am-InGaZnO4, In atom (bonded to 6 O at 2.08 to 2.44 Å), defect-free, quenched sample 6 by LAK on r2SCAN geometries (remark: such values missed their lab check, which had only other elements; a learned potential made the glass) → C_Q(¹¹⁵In) 172 MHz